a-SiOC with 9% C and no H, with a single Zn interstitial, charge 0, mean over cells' lowest sites by PBEsol on r2SCAN geometries (remark: not checked against measurements; the glass is a bond-switching model) => solution energy (against bulk Zn) 1.17 eV, solution energy (against a free Zn atom) -0.41 eV